Within r2SCAN, tetragonal HfTaSi2 (P4/mmm) is found to have a B0 of 145 GPa.
Within PBEsol, monoclinic K4CuAlF8 (C2/m) is found to have a shortest K–X distance (X in the first shell) of 2.490 Å and a d_max from K to its first coordination shell of 3.347 Å.
Within PBEsol, NiAs-type VP (P63/mmc) is found to have a N(E) within ~0.4 eV of EF of 0.606 states/eV per atom.
Experimentally, ThN (Fm-3m) has a Debye temperature of 284 K (calorimetric). Within r2SCAN, rock-salt ThN (Fm-3m) is found to have a C44 of 80.26 GPa, a polycrystalline Poisson's ratio ν (Hill average) of 0.287, a speed of sound (longitudinal, polycrystalline) of 5.119 km s⁻¹, a transverse acoustic velocity vT in polycrystalline form of 2.798 km s⁻¹ and a θD^el of 359.4 K.
As measured, ZrSiO4 (phase not stated) has a band gap of 6.5 eV. cubic zirconium(IV) silicate (F-43m) was studied in r2SCAN, where its computed band gap equals 5.44 eV.
Within PET-OMat-S (machine-learned potential), monoclinic Sn3Ge8C (Pm) is found to have a modulus of rigidity (Hill average) of 31.64 GPa, a VRH Young's modulus of 79.32 GPa, a polycrystalline Poisson's ratio ν (Hill average) of 0.254, a calculated Vickers hardness (empirical relation) of 4.778 GPa, a speed of sound (longitudinal, polycrystalline) of 4.224 km s⁻¹ and a transverse acoustic velocity vT in polycrystalline form of 2.427 km s⁻¹.
Within r2SCAN+D4, zinc-blende InAs (F-43m) (+1.5% uniaxial strain along [111]) is found to have a ΔE vs. the undeformed cell of 1.834 meV/atom and a σ (uniaxial, tension positive) of 1.418 GPa.
tetragonal ScIn2AlN4 (P4mm) (+2.4% uniaxial deformation along [110], cell otherwise fixed) was studied in PBE, where its computed band gap equals 0.35 eV.
monoclinic Cu2ScAlO4 (C2/m) was studied in PBEsol+U, where its volume equals 11.2 Å^3/atom.
Within PBEsol, Ga3P2As (Imm2) is found to have a calculated density of 4.580 g/cc, a mean distance to the closest neighbouring atom of 2.368 Å, a lattice parameter along the a axis of 3.899 Å, a unit-cell edge length b of 11.69 Å, a cell length c of 5.506 Å and an average of the 4 shortest interatomic distances from the Ga site of 2.387 Å.
Within MACE-MPA-0 (machine-learned potential), rhombohedral VHfCN (R3m) is found to have a B0 of 245 GPa.
Within rev-vdW-DF2, tetragonal BaSrHf2O6 (P4/mmm) (+3.6% [110]/[001] shear strain) is found to have a computed band gap of 3.48 eV.
trigonal MnFeCo4Ni2 (P3m1) ((0001) in-plane biaxial strain of +2%) was studied in r2SCAN, where its total magnetic moment per atom equals 1.82 μ_B/atom.
cubic PbSrHfZrO6 (F-43m) was studied in PBEsol, where its volume equals 14.0 Å^3/atom.
stumpflite (PtSb) was studied in PBEsol, where its N(E) within ~0.2 eV of EF equals 0.446 states/eV per atom and its mean Fermi speed equals 8.054 10⁵ m/s.
tetragonal NbSiC2 (P-4m2) was studied in PBE, where its bulk resistivity × MFP, basal plane equals 9.240 10⁻¹⁶ Ω m² and its ρλ figure of merit for c-axis transport equals 13.71 10⁻¹⁶ Ω m².